{"compound": "4H-SiC", "space_group": "P63mc", "system": "vanadium (V, which isn't a vacancy) on Si's site next to a vacancy of C, 4H polytype, charge +1, spin 1, on the hexagonal site of C and the hexagonal site of Si, about C3v symmetry, nucleus: C with 4 Si at 1.88 to 1.89 Å, 3.83 Å from the atom with the most spin, mean of 3 alike", "method": "HSE", "A_iso(¹³C) [MHz]": 0.88, "b(¹³C) (where A∥ = a + 2b) [MHz]": 0.34, "spin density integrated over the atom's Voronoi cell [electrons]": 0.001}
{"compound": "LaF3(0001)", "system": "reaction La(OH)2* + F* → La vacancy + LaF(OH)2(g) at a top La atom (originally bonded to 9 F), 1.33 nm² cell", "method": "rev-vdW-DF2//r2SCAN+rVV10", "remark": "not checked against measurements", "etch product desorption energy [eV]": 5.56}
{"compound": "non-crystalline In-Ga oxide of metal composition In:Ga = 2:1", "system": "metal atom (of those within 4 Å) whose 1s level changes most at an O vacancy (charge +2)", "method": "HSE06 ΔSCF on r2SCAN geometries", "remark": "not checked against measurements; a learned potential made the glass; some sites aren't minima in HSE06; some sites include a lasting rearrangement of the glass", "1σ width of the Ga 2p core-level shift (CLS) distribution for the 14 sites where that species is Ga [eV]": 0.28}
{"compound": "CaO in the rock-salt structure with Zn occupying 8 of the 16 Ca sites in the cell", "system": "one SQS realization, zero-stress geometry, s.g. P1, a ≤ b ≤ c in pseudocubic notation", "method": "GGA-PBEsol", "remark": "not checked against measurements; includes local shifts around the defects", "mean polar off-centring of calcium along the a axis [Å]": 0.017, "mean Ca polar displacement ⟨ub⟩ [Å]": 0.003, "average polar displacement of Ca along c [Å]": 0.006, "polarization estimated from nominal ionic charges [μC/cm2]": 5.4}